DFT results

1. interstitial H in non-crystalline In-W oxide of metal ratio In:W = 5:1, per-site values, averaged: HISS (remark: a learned potential made the glass; not checked against measurements; in r2SCAN it would probably ionise first at some sites) lowest activation energy for one-step transfer of H from metal to oxygen forming OH, charge -1 1.17 eV, minimum single-hop migration barrier of H among metal sites, q = -1 0.69 eV
2. vacant O site in amorphous In–Al–Zn oxide (In:Al:Zn = 3:1:2), averaged over 3 sites with 2 In and 2 Zn around the O site: HSE06 (remark: a learned potential made the glass; not checked against measurements) minimum activation energy for a single vacancy jump, charge state +2 0.59 eV
3. O_i defect in amorphous In-Ga-Zn oxide, cation ratio In:Ga:Zn = 4:1:1, per-site values, averaged: HISS (remark: a learned potential made the glass; not checked against measurements; it may sooner change its charge at most sites; a lower hop is often missed) lowest single-hop barrier (charge -2, the spare oxide ion moves on) 1.13 eV, lowest single-hop barrier (charge 0, the O-O bond passes to another pair of O) 1.75 eV
4. missing oxygen atom in amorphous In-Ta oxide with an In-to-Ta atomic ratio of 5:1, per-site values, averaged: DD-PBE0 (remark: a learned potential made the glass; not checked against measurements) minimum activation energy for a single vacancy jump, charge state +2 0.62 eV
5. an interstitial N2 molecule in amorphous In-Ga-Zn oxide (In:Ga:Zn = 2:1:3), mean over sites beside voids: HISS (remark: a learned potential made the glass; not checked against measurements; a lower hop is often missed; one hop doesn't show how mobile it is) lowest single-jump migration energy E_m of N2 (charge 0) 1.75 eV
6. H_i defect in amorphous Al-Sn-Zn oxide, cation ratio Al:Sn:Zn = 1:2:4, per-site values, averaged: HSE06 (relaxed in HSE06) (remark: a learned potential made the glass; not checked against measurements) lowest single-hop barrier for proton transfer to another O, charge +1 0.63 eV
7. interstitial H in non-crystalline In-La oxide of metal ratio In:La = 5:1, per-site values, averaged: HSE06 (remark: a learned potential made the glass; not checked against measurements) lowest single-hop barrier for proton transfer to another O, charge +1 0.65 eV, minimum single-hop migration barrier of H among metal sites, q = -1 0.57 eV
8. interstitial H in non-crystalline In-W oxide of metal ratio In:W = 14:1, local coordination 3 In, mean of 3 sites: HSE06 (remark: a learned potential made the glass; not checked against measurements; in r2SCAN it would probably ionise first at most sites) minimum single-hop migration barrier of H among metal sites, q = -1 0.72 eV
9. interstitial O in non-crystalline In-Ga oxide of metal ratio In:Ga = 3:1, per-site values, averaged: r²SCAN (remark: a learned potential made the glass; not checked against measurements; it may sooner change its charge at some sites; a lower hop is often missed) lowest single-hop barrier (charge -2, the spare oxide ion moves on) 0.84 eV
10. substitutional F on the O site in amorphous Ga-Zn-O (Ga:Zn = 1:1), mean over 4 sites with 2 Ga around the defect's anion: HSE06 (remark: a learned potential made the glass; not checked against measurements; a lower hop is often missed; one hop doesn't show how mobile it is) minimum migration barrier for a single F hop in the +1 charge state 1.43 eV
11. single N2 molecule in an interstitial position in amorphous 1:1 In-Zn oxide, mean over near-void sites: r²SCAN (remark: a learned potential made the glass; not checked against measurements; a lower hop is often missed; one hop doesn't show how mobile it is) lowest single-jump migration energy E_m of N2 (charge 0) 1.62 eV
12. O interstitial defect in amorphous InGaZnO4, cooling rate = 270 K/ps, per-site values, averaged: HSE06 (relaxed in HSE06) (remark: a learned potential made the glass; not checked against measurements; it may sooner change its charge at most sites; a lower hop is often missed) lowest single-hop barrier (charge 0, the O-O bond passes to another pair of O) 1.43 eV
13. interstitial H in non-crystalline Sn-Zn oxide of metal ratio Sn:Zn = 1:2, per-site values, averaged: r²SCAN (remark: a learned potential made the glass; not checked against measurements; in r2SCAN it would probably ionise first at some sites) minimum single-hop migration barrier of H among metal sites, q = -1 0.95 eV
14. single N2 molecule in an interstitial position in amorphous 5:1 Ga-Zn oxide, mean over near-void sites: DD-PBE0 (remark: a learned potential made the glass; not checked against measurements; a lower hop is often missed; one hop doesn't show how mobile it is) lowest single-jump migration energy E_m of N2 (charge 0) 1.81 eV
15. interstitial O in non-crystalline In-Ga oxide of metal ratio In:Ga = 2:1, per-site values, averaged: r²SCAN (remark: a learned potential made the glass; not checked against measurements; it may sooner change its charge at most sites; a lower hop is often missed) lowest single-hop barrier (charge 0, the O-O bond passes to another pair of O) 0.99 eV
16. interstitial H in non-crystalline In-Sc oxide of metal ratio In:Sc = 5:1, per-site values, averaged: HSE06 (remark: a learned potential made the glass; not checked against measurements) lowest single-hop barrier for proton transfer to another O, charge +1 0.64 eV
17. substitutional Cl on the O site in amorphous Ga-Zn-O (Ga:Zn = 2:1), per-site values, averaged: DD-PBE0 (remark: a learned potential made the glass; not checked against measurements; a lower hop is often missed; one hop doesn't show how mobile it is) minimum migration barrier for a single Cl hop in the +1 charge state 1.82 eV
18. O vacancy holding two H in amorphous Ga-Zn oxide (Ga:Zn = 1:5), per-site values, averaged: DD-PBE0 (remark: a learned potential made the glass; not checked against measurements) minimum single-hop migration barrier of H among metal sites, q = 0 0.80 eV, minimum single-hop activation energy for 2 M–H → M–H + OH (q = 0) 1.83 eV, lowest single-step barrier for H2 formation from two metal-bound H atoms in charge state 0 2.18 eV
19. one H substituting for O in amorphous In-Ga-Zn oxide (In:Ga:Zn = 2:1:1), mean over 3 sites with 1 In + 1 Ga + 1 Zn around the site: HSE06 (remark: a learned potential made the glass; not checked against measurements) lowest activation energy for one-step transfer of H from metal to oxygen forming OH, charge +1 1.35 eV
20. O-site vacancy in the amorphous phase of SnO2, averaged over 15 O sites, each coordinated by 3 Sn: HSE06 (remark: a learned potential made the glass; not checked against measurements) minimum activation energy for a single vacancy jump, charge state +2 0.77 eV
21. interstitial H in non-crystalline In-Ti oxide of metal ratio In:Ti = 5:1, per-site values, averaged: HSE06 (relaxed in HSE06) (remark: a learned potential made the glass; not checked against measurements; in r2SCAN it would probably ionise first at some sites) minimum single-hop migration barrier of H among metal sites, q = -1 0.67 eV
22. interstitial H in amorphous In2O3 (in cells of 150 atoms), per-site values, averaged: HSE06 (remark: a learned potential made the glass; not checked against measurements; in r2SCAN it would probably ionise first at most sites; a larger cell would probably lower r2SCAN's barrier at most sites) minimum single-hop migration barrier of H among metal sites, q = -1 0.83 eV
23. single H2 molecule in an interstitial position in amorphous 1:2 In-Ga oxide, mean over near-void sites: r²SCAN (remark: a learned potential made the glass; not checked against measurements) lowest single-jump migration energy E_m of H2 (charge 0) 0.93 eV
24. interstitial Cl in amorphous In-Ga-Zn oxide (In:Ga:Zn = 3:1:1), mean over sites: DD-PBE0 (remark: a learned potential made the glass; not checked against measurements; a lower hop is often missed; one hop doesn't show how mobile it is) minimum migration barrier for a single Cl hop in the -1 charge state 1.03 eV
25. interstitial H in amorphous Sn-Zn oxide (Sn:Zn = 2:1), mean over sites: HISS (remark: a learned potential made the glass; not checked against measurements) lowest single-hop barrier for proton transfer to another O, charge +1 0.66 eV
26. interstitial H in amorphous In-Hf-Zn oxide (In:Hf:Zn = 3:1:2), mean over sites: HISS (remark: a learned potential made the glass; not checked against measurements; in r2SCAN it would probably ionise first at some sites) minimum single-hop migration barrier of H among metal sites, q = -1 1.00 eV, lowest activation energy for one-step transfer of H from metal to oxygen forming OH, charge -1 1.26 eV
27. F_O in amorphous In-Ga-Zn-O (In:Ga:Zn = 1:1:2), per-site values, averaged: HISS (remark: a learned potential made the glass; not checked against measurements; a lower hop is often missed; one hop doesn't show how mobile it is; the sites that gave a value needn't be typical) minimum migration barrier for a single F hop in the +1 charge state 1.69 eV
28. missing oxygen atom in amorphous In-Sn oxide with an In-to-Sn atomic ratio of 9:1, per-site values, averaged: HISS (remark: a learned potential made the glass; not checked against measurements) minimum activation energy for a single vacancy jump, charge state +2 0.62 eV